r2SCAN meta-GGA predicts that tetragonal YScZr2Sb2 in I4mm has an average Bader volume of Y of 17.3 Å³, an average Bader volume of Sc of 14.1 Å³, an average Bader volume of Zr of 20.2 Å³ and an average Bader volume of Sb of 37.2 Å³.
r2SCAN+U predicts that orthorhombic Ni2VBO6 in Pnma has an average Bader volume of Ni of 8.5 Å³, an average Bader volume of V of 6.5 Å³, an average Bader volume of B of 1.2 Å³ and an average Bader volume of O of 11.1 Å³.
r2SCAN+U predicts that monoclinic KMnF4 in P21/c has an average Bader volume of K of 18.9 Å³, an average Bader volume of Mn of 7.7 Å³ and an average Bader volume of F of 14.7 Å³.
r2SCAN meta-GGA predicts that orthorhombic Zr2Au3Al4 in Cmce has an average Bader volume of Zr of 16.5 Å³, an average Bader volume of Au of 28.9 Å³ and an average Bader volume of Al of 9.6 Å³.
r2SCAN+rVV10 gives monoclinic Ba2Ag2NpS5 in C2/m an average Bader volume of Ag of 20.3 Å³, an average Bader volume of Ba of 26.3 Å³, an average Bader volume of Np of 19.3 Å³ and an average Bader volume of S of 27.6 Å³.
r2SCAN meta-GGA gives orthorhombic Ca2PO3N in Pnma an average Bader volume of Ca of 11.9 Å³, an average Bader volume of P of 3.0 Å³, an average Bader volume of O of 14.1 Å³ and an average Bader volume of N of 17.1 Å³.
r2SCAN+U gives trigonal AcRhPuO6 in P312 an average Bader volume of Rh of 11.4 Å³, an average Bader volume of Ac of 22.9 Å³, an average Bader volume of Pu of 14.2 Å³ and an average Bader volume of O of 14.6 Å³.
r2SCAN meta-GGA predicts that eta6-Cu5Sn4 in C2 has an average Bader volume of Cu of 13.8 Å³ and an average Bader volume of Sn of 22.1 Å³.
r2SCAN meta-GGA gives orthorhombic EuRuO4 in Pbcn an average Bader volume of Eu of 15.9 Å³, an average Bader volume of Ru of 9.9 Å³ and an average Bader volume of O of 13.9 Å³.
r2SCAN meta-GGA predicts that tetragonal CaNiGa5 in P4/mmm has an average Bader volume of Ca of 12.3 Å³, an average Bader volume of Ni of 14.5 Å³ and an average Bader volume of Ga of 18.8 Å³.
r2SCAN+rVV10 gives FrLiCdTe2 in I-4m2 an average Bader volume of Fr of 43.6 Å³, an average Bader volume of Li of 4.1 Å³, an average Bader volume of Cd of 23.9 Å³ and an average Bader volume of Te of 49.5 Å³.
r2SCAN meta-GGA gives tetragonal Cs2TlCd2F7 in I4/mmm an average Bader volume of Cs of 34.6 Å³, an average Bader volume of Tl of 28.5 Å³, an average Bader volume of Cd of 13.6 Å³ and an average Bader volume of F of 15.2 Å³.